Calculated properties

* NbAl3 (space group I4/mmm), Sc migration by the vacancy mechanism, on Al's site, paired with a vacancy of Al: DFT (r2SCAN) local magnetic moment on Sc in the transition state 0 Bohr magnetons, transition-state relaxation volume 7.8 Å³, minimum Sc-Al distance at the transition state 2.75 Å, minimum Sc-Nb distance at the transition state 2.86 Å